DFT results

Al₂TiSr₂BaO₉ (P-3m1) by WC (remark: doubtful: it includes the strain energy of another functional's geometry) => energy relative to the composition-weighted average of Sr₃TiAl₂O₉ and Ba₃TiAl₂O₉ in their P-3m1 forms 7.204 meV per atom